DFT-PBEsol run on Cu (Fm-3m, no. 225), Ge solute atom at the (111) surface, unreconstructed, with the B step (close-packed, with a triangular microfacet), on the vicinal (332) surface with terraces 11.7 Å wide, one Ge per 7.6 Å of step, with Ge attached to the step as an adatom finished: height h above the ideal (unrelaxed) step edge = -0.13 Å, signed horizontal distance from the ideal, unrelaxed step edge (downhill positive) = 2.05 Å, shortest germanium-copper distance = 2.45 Å
rev-vdW-DF2 run on bare (001)-oriented monoclinic HfO2 surface, ordered monolayer of the carboxylic acid C12H22O2 (R-COOH → RCOO* + H*, R = undec-10-enyl, H* on a surface anion), 2.53 molecules per nm², 2 per cell (remark: this kind of calculation missed its lab check; such tilts were far too large; includes a rearrangement of the surface) finished: average angle between the molecular tails and the surface normal = 63.5 degrees
PBE0-D3(BJ)/SMD//B3LYP-D4 run on aqueous cleavage of the Si-O bond of Si(OH)3-OSO2OH (a cluster model of SiO2 in sulfuric acid) by H3PO4 with H3O⁺, 3 further explicit waters, etchant at 1 mol/L, its parts already together, associative path (remark: this method missed its lab check; the change with temperature is unreliable) finished: log10 of the per-bond transition state theory rate in s⁻¹ at 80 °C with 1 M preformed etchant complex = 5.7, log10 of the per-bond transition state theory rate in s⁻¹ at 160 °C with 1 M preformed etchant complex = 6.1
DFT-r2SCAN run on amorphous In-Zn oxide (In:Zn = 1:1), O atom (bonded to 3 In and 1 Zn; 2.71 Å from the defect) at an O vacancy holding two H (charge +2; as one H on metal and a hydroxyl; the missing O was bonded to 2 In and 2 Zn; nearest metals Zn at 1.9 Å, In at 2.1 Å, Zn at 2.6 Å, In at 3.0 Å and In at 3.6 Å) (remark: such values missed their lab check; a learned potential made the glass) finished: ¹⁷O C_Q = -1.29 MHz, EFG tensor asymmetry = 0.60
r2SCAN + transition-state theory with a kT/h prefactor run on Si dangling-bond defect of the Si_2O≡Si type near the interface of HfO2 on Si(001), 0.4 Å into the Si from interface 1, the upper (001) face of Si against HfO2, total charge +1, reaction: Si-H → bare Si + H in a nearby bond (remark: one path at one site in one model; the same calculation in HSE06 missed its lab check) finished: log10 of the ZPE-corrected reverse rate constant in s⁻¹ at 125 °C = 2.9, log10 of the ZPE-corrected reverse rate constant in s⁻¹ at 400 °C = 7.2
ωB97M-V//r2SCAN+rVV10 run on hydroxylated rutile SnO2(110) with 4.7 terminal OH and 4.7 bridging OH per nm², reaction OH* + HCOOH → O2CH* + H2O (surface group's replacement), 1.29 nm² cell (remark: not checked against measurements; sensitive to the slab's thickness) finished: activation energy from the adsorbed state = 1.13 eV, ΔETS with reactants at infinite separation as reference = 0.42 eV, reverse barrier from the adsorbed products = 1.13 eV
rev-vdW-DF2 run on 4H-polytype SiC(0001) with every topmost Si atom bearing one OH, ordered monolayer of the silanetriol C2H8O3Si (O-H* + R-Si(OH)3 → O-Si(OH)2R* + H2O, R = ethyl), 4.88 molecules per nm², 2 per cell (remark: on the hexagonally stacked one of this polytype's two terraces; the silanes aren't cross-linked) finished: mean number of surface anchoring bonds = 1 per molecule, average Si–O bond length (molecule–surface) = 1.65 Å
RPBE//r2SCAN+rVV10 run on OH-terminated amorphous InGaZnO4 (6.9 OH/nm²), reaction O-H* + O-AlMe(OiPr)* → (O)2Al(OiPr)* + CH4 (later ligand exchange; following O-H* + AlMe2(OiPr) → O-AlMe(OiPr)* + CH4; the grafted Al is bonded to two O of the surface), 1.16 nm² cell (remark: r2SCAN+rVV10 missed its lab check on barriers; one patch of a glass that a learned potential made; the ligand first passes to the surface, so it's no direct exchange) finished: back-reaction barrier (largest minimum-to-saddle climb) = 1.81 eV
DD-PBE0 on HSE06 geometries run on hafnon (HfSiO4), (B_Si–H_i) defect complex, charge -1, spin 1/2, about C1 symmetry, nucleus: O with 1 Si at 1.65 Å and 2 Hf at 2.08 to 2.26 Å, 2.81 Å from the atom with the most spin (remark: this charge is never the stable one) finished: isotropic hyperfine parameter a for ¹⁷O = -46.1 MHz, ¹⁷O anisotropic HFCC A_aniso (A∥ = A_iso + 2A_aniso) = -7.25 MHz, ¹⁷O nuclear quadrupole coupling e²Qq/h = 3.04 MHz, ∫(ρ↑ − ρ↓) dV over the atom's Voronoi cell = 0.054 electrons
DFT-r2SCAN run on indium gallium oxide (amorphous, 2 In per 1 Ga), In atom (bonded to 6 O; to 5 O without the defect; 3.63 Å from the defect) at an O vacancy (charge +2; the missing O was bonded to 4 In; nearest metals In at 2.2 Å, In at 2.3 Å, In at 2.3 Å, In at 2.5 Å and In at 3.6 Å) (remark: such values missed their lab check, which had only other elements; a learned potential made the glass) finished: ¹¹⁵In quadrupolar coupling constant C_Q = 211 MHz, EFG tensor asymmetry = 0.42
DFT-r2SCAN run on ZnTe (F-43m, no. 216), in shear on (111) along [1-10], other stresses relaxed finished: ε⊥ (normal to the slip plane) at shear strain γ = 42% = -1.5 %, ε⊥ (normal to the slip plane) at shear strain γ = 45.5% = -1.7 %
HSE06 on r2SCAN geometries run on amorphous Ga-Zn oxide (Ga:Zn = 1:2), Zn atom (bonded to 4 O; 3.00 Å from the defect) at interstitial H (charge -1; as H on metal; nearest metals Zn at 1.6 Å, Zn at 2.0 Å, Zn at 2.7 Å, Zn at 2.9 Å and Zn at 3.0 Å) (remark: such values missed their lab check; a learned potential made the glass; usually not the lowest form at this charge; includes a lasting rearrangement of the glass) finished: ⁶⁷Zn quadrupolar coupling constant C_Q = 39.1 MHz
r2SCAN+rVV10 run on otherwise hydrogen-covered diamond (111) surface, reaction SiH3* → SiH2* + H* (decomposition of an adsorbed fragment; the group's H moves to a surface C atom that is two bonds from its site) at two neighbouring top atoms (C-SiH3 and bare C), 0.88 nm² cell (remark: charges from the smooth valence density) finished: Bader charge on the reacting C atom in the transition state = -0.09 e, Bader charge on the reacting Si atom in the transition state = 2.27 e, Bader charge on the reacting H atom in the transition state = -0.34 e
DFT-r2SCAN run on GaSb (F-43m), under a constant hydrostatic tension of 2 GPa, in shear on (111) along [11-2], other stresses relaxed, stress and strain counted from the hydrostatic state finished: ε⊥ (normal to the slip plane) at shear strain γ = 1.4% = 0.0 %, ε⊥ (normal to the slip plane) at shear strain γ = 3.5% = 0.0 %, ε⊥ (normal to the slip plane) at shear strain γ = 7% = 0.1 %, ε⊥ (normal to the slip plane) at shear strain γ = 10.5% = 0.2 %, ε⊥ (normal to the slip plane) at shear strain γ = 14% = 0.3 %, ε⊥ (normal to the slip plane) at shear strain γ = 17.5% = 0.4 %
DD-PBE0 on HSE06 geometries run on wurtzite AlN (P6_3mc, no. 186), (Zr_Al–V_N) defect complex, charge 0, spin 1, about Cs symmetry, nucleus: Al with 3 N at 1.90 to 1.92 Å, 2.93 Å from the atom with the most spin, mean of 2 alike (remark: the isotropic part lacks core polarization) finished: a_iso(²⁷Al) = 82.1 MHz, ²⁷Al dipolar hyperfine coupling b (A∥ = a_iso + 2b) = 7.69 MHz
TASK on r2SCAN+rVV10 geometries run on γ-InSe in space group R3m with As on 6.25% of its Se sites, N(As) = 1.1×10²¹ cm⁻³, bulk layered crystal, periodic array of neutral dopants, site beside 3 In (in its layer's lower half, along z), at the undoped r2SCAN+rVV10 lattice, site symmetry 3m, no spin-orbit coupling (remark: not checked against measurements; another form is close in energy, and other methods may prefer it) finished: Fermi energy below the valence band edge for jellium doping of the pure host to the same hole density = 0.481 eV
DD-PBE0 on HSE06 geometries run on monoclinic ZrO2, Te_O, charge +1, spin 1/2, on the O site with 3 Zr at a mean 2.09 Å, about C1 symmetry, nucleus: O with 4 Zr at 2.18 to 2.30 Å and 1 O at 2.51 Å, 2.88 Å from the atom with the most spin (remark: this charge is never the stable one; the sign means little, as η is near 1) finished: ¹⁷O nuclear quadrupole coupling e²Qq/h = -0.68 MHz
RPBE//rev-vdW-DF2 run on the reaction CH3CH(CH3)OH* → CH3C(CH3)OH* + H* on Ru(0001) precovered with 2.9 CH2CHCH2 per nm², 1.02 nm² cell (remark: it binds differently on the clean surface) finished: change in transition-state energy from the clean surface, with both energies relative to the gas = 0.77 eV
r2SCAN+rVV10//rev-vdW-DF2 run on the reaction CO2* → CO* + O* on Rh(211) precovered with 9.4 CO per nm², 1.07 nm² cell (remark: the same calculation in rev-vdW-DF2 missed its lab check on clean surfaces' barriers; the slab's lower magnetic state isn't used; it binds differently on the clean surface) finished: change in transition-state energy from the clean surface, with both energies relative to the gas = 1.32 eV
HSE06 on r2SCAN geometries run on amorphous Ga2O3, O atom (bonded to 3 Ga; 3.92 Å from the defect) at an O vacancy holding one H (charge +1; as H on metal; the missing O was bonded to 3 Ga; nearest metals Ga at 1.8 Å, Ga at 2.2 Å, Ga at 2.3 Å, Ga at 3.1 Å and Ga at 3.6 Å) (remark: such values missed their lab check; a learned potential made the glass) finished: ¹⁷O C_Q = 5.71 MHz
r2SCAN-D4/SMD//B3LYP-D4 run on the aqueous cleavage of the Si-N bond of SiF3-NHSiH3 (a cluster model of silicon nitride) by water, 1 further explicit water, in pure water, associative path (remark: this method missed its lab check; the change with temperature is unreliable; ωB97M-V's Si-N barriers are far below those from measured etch rates) finished: log10(k_Eyring/s⁻¹) per bond at 80 °C in pure water = 4.4, log10(k_Eyring/s⁻¹) per bond at 160 °C in pure water = 4.3
r2SCAN+rVV10 with HSE06 band edges run on GeAsSe (Pnna, no. 52), O_i (remark: a charge may not be stable; a lower state may be missing) finished: (0/2-) transition level below the conduction band = 0.26 eV
DD-PBE0 on HSE06 geometries run on rutile TiO2 (P42/mnm), Ir on Ti's site, charge 0, spin 1/2, about C2h symmetry, nucleus: Ir with 6 O at 1.96 to 2.02 Å, part of the defect and with the most spin (remark: transition-metal guests' couplings missed their lab check; the orbital term is left out, and may be large; the isotropic part lacks core polarization) finished: anisotropic ¹⁹³Ir hyperfine constant b (A∥ = a + 2b) = -20.3 MHz
r2SCAN ΔSCF on HSE06 geometries run on nitrided SiO2 on the polar faces of 4H-SiC, Si atom (bonded to 1 H at 1.46 Å, 2 O at 1.62 to 1.65 Å and 1 N at 1.72 Å; bonded to the added H; 1.8 Å into the amorphous SiO2 from the interface at the Si face (0001) of 4H-SiC) at an O vacancy with added 2 H (charge 0; 1.3 Å into the amorphous SiO2 from the interface at the Si face (0001) of 4H-SiC) in a stack (remark: atoms' shifts narrowly missed their lab check; one small model of the interface; the frozen core made Si's shifts 12% too large in test molecules; includes this model's interface dipole) finished: Si 2p XPS peak shift toward higher binding energy relative to the mean line inside defect-free 4H-SiC = 1.31 eV